Calculated properties

Formula  Case  Method  Remark  Grafting energy per molecule from the vapour onto the ungrafted surface (favourable when negative) [eV]  Monolayer formation energy per unit area from the uncoated surface and the gas (negative if favourable) [eV/nm²]
bare (101)-oriented anatase TiO$_2$ substrate  ordered monolayer of the thiol C11H22S (R-SH → RS* + H*, R = undec-10-enyl, H* on a surface anion), 2.58 molecules/nm², 1 per cell  rev-vdW-DF2  not checked against measurements; protons moved, so the layer isn't quite the equation's product  -1.61  -4.2